| Crystal | Symmetry | Method | Result |
|---|---|---|---|
| InScO<sub>2</sub> | R-3m | DFT-r2SCAN | softest optical mode frequency at q = 0 (negative if unstable) 111.7 cm⁻¹ |
| HfSeTe | P3m1 | SCAN+rVV10 | DOS near E<sub>F</sub> (about ±0.2 eV) 0.132 states/eV per atom |